Simulation summary

| Formula | Space group | System | Functional | E_surf [J/m²] |
|---|---|---|---|---|
| SrGa3B4O12 | R32 | (01-12)-oriented surface, top layer GaB, then 2 O | r²SCAN | 0.8 |
| CdC10N2H8I2 | Cmmm | (021)-oriented surface, top layer 4 H, then C4I | r²SCAN+rVV10 | 0.2 |